Computed values

At the r2SCAN meta-GGA level, C-for-Ge/Si substitution at the Ti5Si3(0001)/Si0.5Ge0.5(111) heterointerface (1.88·10¹⁴ at./cm²) (remark: another sort of site lies lower; the contact is strongly strained; a lone dopant may differ; an idealized interface; this method failed its lab check) shows an interfacial segregation energy relative to bulk Si0.5Ge0.5 of -2.94 eV, an interfacial segregation energy relative to bulk Ti5Si3 of -3.37 eV and an energy change on moving the impurity from the interior of Si0.5Ge0.5 to the interior of Ti5Si3 of 0.43 eV.